Calculated properties

optB86b-vdW predicts that a 4-layer GaS stack with AbbA BccB AbbA BaaB stacking (site letters run upward through the stack, cations lowercase and anions uppercase) (remark: not checked against measurements; this method probably binds layers somewhat too strongly) has a binding energy per pair of adjacent layers of 19.23 meV/Å².

optB86b-vdW gives 4-layer MoSe₂ with AbA BcB CbC AcA stacking (site letters run upward through the stack, cations lowercase and anions uppercase) (remark: not checked against measurements; sensitive to the choice of valence shells) a binding energy per pair of adjacent layers of 25.10 meV/Å².

optB86b-vdW gives 6L-WS₂ in the AbA–BcB–CaC–AbA–BcB–CaC stacking configuration (site letters run upward through the stack, cations lowercase and anions uppercase) (remark: not checked against measurements; this method probably binds layers somewhat too strongly) a binding energy per pair of adjacent layers of 25.14 meV/Å².

optB86b-vdW predicts that a trilayer with WS₂ outer layers, a MoS₂ middle layer and an AbA BaB AbA arrangement (stacking listed bottom to top, anions in uppercase, layers strained to a common in-plane lattice constant) (remark: not checked against measurements; this method probably binds layers somewhat too strongly) has a binding energy per pair of adjacent layers of 25.35 meV/Å².

rev-vdW-DF2 predicts that ZrSSe over SnS₂ (S, Zr and Se planes from the bottom up) under AbC AcB-to-AbC BaC sliding (stacking listed bottom to top, anions in uppercase, layers strained to a common in-plane lattice constant) (remark: not checked against measurements; sensitive to the choice of valence shells) has a work of separation of the AbC BaC stacked bilayer of 18.10 meV/Å², a sliding energy barrier from AbC BaC stacking of 23.48 meV per unit cell, a ΔEb/A for sliding out of AbC BaC stacking of 1.986 meV/Å², a sliding energy barrier from AbC AcB stacking of 7.65 meV per unit cell and a max. interlayer shear stress τ_max leaving AbC BaC stacking order of 409 MPa.

rev-vdW-DF2 predicts that a parallel bilayer of CdI2-type CaBr2 sliding from AbC AbC to AbC BcA stacking (site letters run upward through the stack, cations lowercase and anions uppercase) (remark: not checked against measurements; sensitive to the choice of valence shells) has an interlayer binding energy (in AbC BcA stacking) of 10.31 meV/Å², a sliding barrier relative to AbC BcA stacking of 14.49 meV per unit cell, a sliding barrier per area (out of AbC BcA stacking) of 0.941 meV/Å², a sliding barrier starting from the AbC AbC stacking configuration of 13.95 meV per unit cell and a peak interlayer shear stress (out of AbC BcA stacking) of 196 MPa.

optB86b-vdW predicts that monolayer boron phosphide on a polar monolayer of CuInP2Se6 (2×2 on 1×1 cells, the polar layer strained to fit, the polar layer's dipole towards boron phosphide, which lies on its side with the Cu) (remark: not checked against measurements; sensitive to the choice of valence shells) has an interlayer binding energy Eb of 20.34 meV/Å² and a perpendicular distance between facing atomic planes of neighbouring layers of 3.550 angstrom.

rev-vdW-DF2 predicts that a bilayer of GaSe-type Ga2SeTe (Se-Ga-Ga-Te from the bottom) on ZrSe2 sliding from AbC AbbA to AbC BccB stacking (stacking listed bottom to top, anions in uppercase, layers strained to a common in-plane lattice constant) (remark: not checked against measurements; rough, as the gap is nearly or fully closed; sensitive to the choice of valence shells) has an interlayer binding energy (in AbC AbbA stacking) of 17.96 meV/Å², a sliding barrier out of AbC AbbA stacking of 30.53 meV per unit cell, an energy barrier per interface area for sliding out of AbC AbbA stacking of 2.371 meV/Å², an activation energy for interlayer sliding from AbC BccB stacking of 5.83 meV per unit cell and a peak interlayer shear stress (out of AbC AbbA stacking) of 455 MPa.